DFT results

## ordered PdTe0.5Se1.5 (space group P21), nanosheet, 2L
CHGNet 0.3.0 (machine-learned potential) results
remark: doubtful: it includes the strain energy of another functional's geometry
cleaving energy: 0.31 J/m2

## Cs2HF (space group R-3m), (11-20) surface plane, 4.3 Å thick film
r²SCAN+D3(BJ) results
remark: doubtful: it includes the strain energy of another functional's geometry
surface energy per unit area: 0.25 J/m2

## HfTaTe4 (space group P-3m1), Bi substituting for Hf, 1 in 4
r²SCAN+D3(BJ) results
density of states within about 0.4 eV of the Fermi energy: 0.442 states/eV per atom

## CrMo3C2N2 (space group P-6m2)
SevenNet-l3i5 (machine-learned potential) results
volume: 9.9 Å³ per atom

## D019 MoCo3 (space group P63/mmc)
DFT-LDA results
theoretical electronic band gap: 0.00 eV

## niobium titanium oxide (NbTi3O8) (space group Cmmm), vanadium substitutional on Ti (site 2 of 2), sublattice concentration 1/6
SCAN results
density of states within about 0.4 eV of the Fermi energy: 0.319 states/eV per atom
spin polarization around the Fermi energy: 36.22 %
cell spin magnetic moment: 3.05 μB
largest local spin magnetic moment μ_spin: 2.110 μB

## In3Al4P5As2 (space group P1), Sb substitutional on As (next to 1 Al and 3 In), sublattice concentration 1/4
SevenNet-l3i5 (machine-learned potential) results
ΔE_sub: 0.65 eV

## quartz (silicon(IV) oxide) (space group P3221), (0001) surface plane, 9.1 Å thick film
DFT (r2SCAN) results
ionisation energy: 8.70 eV
experimental value: SiO2 (amorphous): ionisation energy 9.4 eV